Calculated properties

Crystal; Symmetry; Method; E_surf [J/m^2]
monoclinic YThSi2(001) surface; P21/m; DFT-r2SCAN; 1.13